First-principles data

Within vdW-DF-cx, Cs7NaTe8 (Cm) (remark: doubtful: it includes the strain energy of another functional's geometry) is found to have an energy relative to the composition-weighted average of NaTe and CsTe in their Pbam forms of 21.10 meV/atom.